Computed values

Task: estimate the HSE06 result for Bi on W's site in 2H-WS2 [P63/mmc] (remark: a lower state may be missing; this method missed its lab check).
Answer: highest thermodynamically stable charge state 0.00 e

Q: What does ωB97M-V/SMD//B3LYP-D4 with no outer waters give for aqueous [Zn(CH2N5)2(H2O)4] (octahedral, singlet, ligand bound by 2 ring N; ligand, in any protonation state: 5-aminotetrazolate)?
A: The lowest Wiberg bond order from Zn to the ligand's ring N is 0.16, the highest Wiberg bond order from Zn to the ligand's ring N is 0.17, the minimum Zn–water Wiberg bond order is 0.09 and the max Wiberg BO for Zn–aqua bonds is 0.10.

Q: What does rev-vdW-DF2 give for an ordered monolayer of the carboxylic acid C19H38O2 (R-COOH → RCOO* + ½ H2, R = octadecyl) on clean Ta(110) (4.35 molecules per nm², 1 per cell) (remark: not checked against measurements; a carboxylate has bent over, and binds through its carbon too)?
A: The SAM formation energy per molecule vs the unfunctionalized surface and gas-phase precursor (negative if exothermic) is -4.74 eV and the monolayer formation energy per unit area from the uncoated surface and the gas (negative if favourable) is -20.6 eV/nm².

Q: What does HSE06 give for N on Si's site in zinc-blende SiGe [F-43m] (an ordered alloy, net spin 1 μB at charge 0 and 0 μB at charge -1, in a metastable form at charge -1) (remark: the same atoms are lower as another defect; such values missed their lab check)?
A: The relaxation energy in charge state 0, from the equilibrium geometry of charge state -1 is 0.04 eV, the HR factor, q = 0, starting at the q = -1 geometry is 1.4, the effective mode energy in charge state 0, one-dimensional 0/-1 configuration coordinate is 26 meV, the relaxation energy in charge state -1, from the equilibrium geometry of charge state 0 is 0.04 eV, the HR factor, q = -1, starting at the q = 0 geometry is 1.3 and the effective mode energy in charge state -1, one-dimensional 0/-1 configuration coordinate is 26 meV.

Task: estimate the scalar-relativistic r²SCAN result for an isolated pair of neutral Cl and I atoms (lowest electronic state found, spin-unrestricted).
Answer: number of unpaired electrons (nα − nβ) at r = 0.25 Å 2, number of unpaired electrons (nα − nβ) at r = 0.35 Å 2, number of unpaired electrons (nα − nβ) at r = 0.4 Å 2, number of unpaired electrons (nα − nβ) at r = 0.45 Å 2, number of unpaired electrons (nα − nβ) at r = 0.5 Å 2 and number of unpaired electrons (nα − nβ) at r = 0.6 Å 4

Q: What does PBE0-D3(BJ)/SMD//B3LYP-D4 with 12 explicit outer waters give for H⁺ release from aqueous [PtCl(H2O)3]⁺ to form dissolved [PtCl(OH)(H2O)2] (remark: the same calculation in ωB97M-V/SMD missed its lab check; the method's mean absolute error on like measurements is 2.2 log units)?
A: The acid dissociation constant (pKa) at 25 °C is 5.4.

Q: What does HSE06 on r²SCAN+rVV10 geometries give for orthorhombic antipolar Hf0.5Zr0.5O2 (space group No. 61, Pbca) containing yttrium on 9.38% and phosphorus on 9.38% of its cation sites (stress-free, one quasi-random Hf13Zr13Y3P3O64 cell) (remark: not checked against measurements)?
A: The calculated energy gap (counting any defect levels) is 5.14 eV.

Q: What does binary-encounter-Bethe (BEB) theory on Hartree-Fock orbitals with an ωB97M-V threshold give for gaseous Rh(allyl)3 (name: tris(allyl)rhodium) (remark: not checked against measurements; Hartree-Fock's electronic state may differ from DFT's)?
A: The maximum total EI cross section is 27.6 Å² and the E(σ_max) for electron-impact ionization is 75 eV.

Q: What does optB88-vdW//rev-vdW-DF2 give for the reaction HBr* → Br* + H* on Si-terminated C54-TiSi2(111) precovered with 18.4 Si per nm² (1.36 nm² cell) (remark: the same calculation in rev-vdW-DF2 missed its lab check on clean surfaces' barriers; the surface itself rearranges; the layer rearranges into a lower form than its reference; the layer is metastable; a lower path, on which other bonds change too, may exist; the clean surface's value is doubtful)?
A: The transition-state destabilisation relative to the clean surface, both energies referenced to the gas (positive = less stable) is -0.19 eV.

Q: What does transition-state theory on r²SCAN+rVV10 give for the reaction O-H* + Ru(EtCp)2 → O-Ru(EtCp)* + EtCpH (Ru(EtCp)2 = bis(ethylcyclopentadienyl)ruthenium) at a full inhibitor layer of (tert-butyl)(dimethylamino)dimethylsilane (bound by SiMe2(tBu)(NMe2) + H* → SiC6H15* + C2H7N; 0.7 per nm²) on methylated a-SiO2 (SiOCH model) with 2.8 Si-CH3 and 1.4 OH per nm² (1.45 nm² cell, gas at 10 Pa) (remark: not checked against measurements; one patch of a glass that a learned potential made; the slab may have a lower form; with estimated vibrations)?
A: The log10 of the net turnover frequency in s⁻¹ at 150 °C, neglecting competing reactions is -24.9, the log10 of the net turnover frequency in s⁻¹ at 250 °C, neglecting competing reactions is -19.3 and the log10 of the net turnover frequency in s⁻¹ at 350 °C, neglecting competing reactions is -15.7.

Q: What does B2GP-PLYP-D3(BJ)//ωB97X-D3(BJ) give for the gas-phase dissociative electron attachment e⁻ + ZnMe(dmp) → ZnMe + dmp⁻ (dmp: 3-dimethylaminopropyl) (remark: not checked against measurements)?
A: The thermochemical reaction threshold ΔE(0 K) is 3.37 eV.

Q: What does r²SCAN+rVV10//rev-vdW-DF2 give for the reaction of adsorbed Si3H8 with adsorbed Cl to form adsorbed SiH3SiH2SiH2 and HCl on silicon-terminated RhSi(011) (MnP-type structure with b < a < c) (remark: the same calculation in rev-vdW-DF2 missed its lab check; only an estimate, as no saddle converged)?
A: The activation energy relative to the separately adsorbed reactants is 1.37 eV.

Q: What does RPBE//rev-vdW-DF2 give for the reaction Ir(EtCp)(cod)* → Ir(cyclo[C(CHCH3)CHCHCHCH])(cod)* + H* on Ir(111) precovered with 3.7 NH per nm² (1.61 nm² cell, cod: 1,5-cyclooctadiene) (remark: the search may have missed a lower arrangement of the layer; any barrier to entering the layer is left out)?
A: The TS energy vs. gas-phase reactant is 1.86 eV.

Task: estimate the ωB97M-V/SMD//B3LYP-D4 result for the aqueous cleavage of the B-F bond of [BF3-F]⁻ by OH⁻ (3 further explicit waters, etchant at 1 mol/L, direct path with no adduct) (remark: this method missed its lab check; continuum solvation is poor at so high a charge).
Answer: electronic energy of the entrance-channel complex relative to the separated-reactant asymptote -23.5 kJ mol⁻¹, electronic energy of the transition state relative to the separated reactants (B-O forms, B-F breaks and H transfer) 134.6 kJ/mol and relative electronic energy of the product complex (separated reactants set to zero) -73.6 kJ mol⁻¹

Task: estimate the ωB97M-V/SMD//B3LYP-D4 result for the first transition state of the Si-N bond-breaking wet-etch reaction between aqueous HF and Si(OH)3-NHSiH3 (SiN_x cluster model) (3 further explicit waters, etchant at 1 mol/L, associative path; at this point: Si-F forms).
Answer: Wiberg index of the scissile Si–N bond to the leaving group 0.51, partial charge on the central Si from IAO population analysis 1.88 e, IAO atomic charge on the departing N atom -0.94 e and Wiberg bond order of the Si–F bond being formed 0.15

Q: What does HSE06 give for an added Si atom (bonded to 4 O at 1.58 to 1.67 Å; 3.4 Å into the amorphous InGaZn4O7 from the interface) at Si on Zn's site with added H (charge +1; 2.6 Å into the amorphous InGaZn4O7 from the interface) in a stack of amorphous Al2O3 on amorphous InGaZn4O7 (remark: one small model of the interface; includes a wider rearrangement of the stack)?
A: The IAO-derived net atomic charge q(Si) in the ground state is 1.62 e.

Q: What does r²SCAN + a Boltzmann size-effect model give for Mg2Cu [Fddd] ((110) top surface, current in that plane and perpendicular to [1-10], single crystal with fully diffuse surfaces, with a the shortest axis and c the longest) (remark: not checked against measurements; its bulk resistivity comes from a calculation that missed its lab check)?
A: The line resistivity at 295 K (5 nm CD, aspect ratio 1) is 47.7 μΩ-cm, the line resistivity at 295 K (10 nm CD, aspect ratio 1) is 27.4 μΩ-cm and the line resistivity at 295 K (20 nm CD, aspect ratio 1) is 17.2 μΩ-cm.

Q: What does r²SCAN give for the 10 non-hydroxyl O atoms (those within 4 Å of the defect) at interstitial H (charge -1; as a hydroxyl; nearest metals Ga at 2.4 Å, In at 2.4 Å, Zn at 2.4 Å, In at 2.7 Å and Ga at 3.4 Å) in amorphous InGaZnO4 (cooled at 3 K/ps) (remark: not checked against measurements; a learned potential made the glass; metals trap two of the electrons, and in HSE06 such forms are almost never as stable as charge +1; includes a lasting rearrangement of the glass; without the cell's charged background, about 0.2 eV higher per unit of positive charge)?
A: The site-averaged initial-state O 1s CLBE shift relative to the same sites without the defect is -0.17 eV.

Task: estimate the r²SCAN on r²SCAN+rVV10 geometries result for the reaction P=O + HF → P(F)-OH of one molecule with one P=O bond in Si32P4O74 model of phosphosilicate glass with one phosphorus atom per eight silicon atoms (at one 1.46 Å bond picked as typical, with the attacked P bonded to 4 O, and the double bond's O to 1 P) (remark: not checked against measurements; the glass is a bond-switching model).
Answer: energy of the molecular precursor state relative to the gas-phase molecule plus the empty glass -0.49 eV

Task: estimate the binary-encounter-Bethe (BEB) theory on Hartree-Fock orbitals with an ωB97M-V threshold result for gaseous RhO2 (name: rhodium dioxide) (remark: not checked against measurements; its ionization threshold is unsure; Hartree-Fock's electronic state may differ from DFT's).
Answer: σ_ion (total, electron impact, 70 eV) 6.62 Å², σ_ion (total, electron impact, 100 eV) 6.86 Å², σ_ion (total, electron impact, 200 eV) 6.03 Å², σ_ion (total, electron impact, 500 eV) 3.87 Å² and σ_ion (total, electron impact, 1000 eV) 2.43 Å²

Task: estimate the r²SCAN result for H_{N} in InN.
Answer: r_min(H–In), charge state q = +2 2.28 Å and off-centre displacement of the H atom at charge +2 0.07 Å

Q: What does r²SCAN+rVV10 give for a single Mo atom on unsupported pristine trigonal-prismatic (1H) monolayer WSe2 at 2% equibiaxial tensile strain (remark: not checked against measurements; the top is a crossing of two electronic states; a trap on the path costs more to leave; assumes that the spin changes freely)?
A: The energy barrier for passing through the monolayer from the landing site is 0.80 eV.

Q: What does r²SCAN+rVV10//rev-vdW-DF2 give for the dissociation of adsorbed CH2CHC(C)O into adsorbed CHCHC(C)O and H on Ru(10-15) (remark: not checked against measurements)?
A: The ΔEr (each adsorbed species calculated separately) is 0.00 eV.

Task: estimate the HSE06 on r²SCAN geometries result for an O atom (bonded to 2 In and 2 Zn; to 2 In and 1 Zn without the defect; 3.82 Å from the defect) at interstitial H (charge -1; as a hydroxyl; nearest metals In at 2.7 Å, In at 2.7 Å, In at 2.9 Å, In at 3.1 Å and Zn at 3.1 Å) in amorphous In-Zn mixed oxide with a molar In-to-Zn ratio of 1:1 (remark: such values missed their lab check; a learned potential made the glass; it may ionize in a larger cell; metals trap two of the electrons, and in HSE06 such forms are almost never as stable as charge +1; includes a lasting rearrangement of the glass; the sign means little, as η is near 1).
Answer: ¹⁷O quadrupole coupling constant (C_Q) 2.61 MHz

Task: estimate the scalar-relativistic PBE0 result for a pair of neutral Li and Hf atoms in vacuum (lowest electronic state found, spin-unrestricted) (remark: unlike r2SCAN's).
Answer: number of unpaired electrons (nα − nβ) at r = 0.45 Å 1 and number of unpaired electrons (nα − nβ) at r = 1.8 Å 1

Task: estimate the transition-state theory on r²SCAN+rVV10 result for the reaction Hf(NMe2)4 → C8H23HfN4* + H* (by C-H scission; Hf(NMe2)4 = tetrakis(dimethylamido)hafnium) at a full inhibitor layer of 1-hexyne (bound by BuCCH → C6H9* + ½ H2; 5.4 per nm²), less one molecule per cell, on bare W(110) (1.48 nm² cell, gas at 10 Pa) (remark: not checked against measurements; with estimated vibrations).
Answer: Arrhenius activation energy for reaction from the adsorbed state (250 °C) 1.39 eV, log10 of the frequency factor for reaction of the adsorbed molecule in s⁻¹ at 250 °C 8.5, log10 of the surface reaction rate constant relative to the adsorbed state, k in s⁻¹, T = 250 °C -4.8 and log10 of the reaction probability at 250 °C -19.4

Q: What does r²SCAN+rVV10//rev-vdW-DF2 give for the sublimation 1/2 Ga2(C7H17N2)2Cl2H2(s) → GaC7ClH18N2(g) (C7H17N2 has SMILES CN(C)CC(C)(C)C[NH-]) (molecular crystal, space group P21/c, 2 formula units per primitive cell) (remark: the same calculation in rev-vdW-DF2 missed its lab check on differences between like compounds)?
A: The sublimation energy at 0 K without ZPE is 135.0 kJ mol⁻¹ and the estimated sublimation enthalpy ΔH_sub at 298 K (static ΔE_sub − 2RT) is 130.1 kJ mol⁻¹.

Task: estimate the ωB97X-D3(BJ) result for gaseous LaFCl2⁻ (doublet, anion of: dichlorofluorolanthanum).
Answer: harmonic vibrational frequency of mode 1 of 6 (ascending order) 60 cm⁻¹, harmonic vibrational frequency of mode 2 of 6 (ascending order) 78 cm⁻¹, harmonic vibrational frequency of mode 3 of 6 (ascending order) 97 cm⁻¹, harmonic vibrational frequency of mode 4 of 6 (ascending order) 278 cm⁻¹, harmonic vibrational frequency of mode 5 of 6 (ascending order) 286 cm⁻¹ and harmonic vibrational frequency of mode 6 of 6 (ascending order) 475 cm⁻¹

Task: estimate the rev-vdW-DF2 result for Rh(CH2CHCH2)3* on NH-precovered Rh(111), 5.7 NH nm⁻² (1.57 nm² cell) (remark: this method missed its lab check on clean surfaces).
Answer: E_ads (negative if bound) -0.73 eV

Task: estimate the r²SCAN+rVV10 result for one NH3 molecule in Si27C18O45H54 model of porous organosilicate glass (SiCOH) with two methyls for every three silicon atoms (at one cell's bottleneck, centred 2.65 Å from the nearest atom of the undisturbed glass, closest contact N to H 2.60 Å, at the transition state) (remark: the glass is a bond-switching model).
Answer: highest harmonic normal-mode frequency of the gas species with the glass network fixed 3570 cm⁻¹, 2nd highest harmonic normal-mode frequency of the gas species with the glass network fixed 3560 cm⁻¹, 3rd largest harmonic wavenumber of the guest species with the host immobilized 3450 cm⁻¹, rigid-host harmonic frequency ω of guest mode 4 (in descending order of frequency) 1650 cm⁻¹, rigid-host harmonic frequency ω of guest mode 5 (in descending order of frequency) 1640 cm⁻¹ and rigid-host harmonic frequency ω of guest mode 6 (in descending order of frequency) 1060 cm⁻¹

Q: What does PBEsol + Boltzmann transport give for CsCl-type RuGa (remark: the same calculation in r2SCAN missed its lab check)?
A: The λ_mfp at 295 K, from ρλ/ρe-ph is 5.28 nm and the current-weighted average mean free path of electrons at 295 K is 5.80 nm.

Task: estimate the PBEsol result for tetragonal (P42/nmc) ZrO2 with Si on 6.25% of the cation sites, the dopants occupying adjacent cation planes in turn, normal to the c axis of the polar phase (stress-free, Zr30Si2O64 cell) (remark: the same calculation in r2SCAN+rVV10 missed its lab check).
Answer: relative energy with respect to the ferroelectric Pca2_1 phase -56.0 meV per formula unit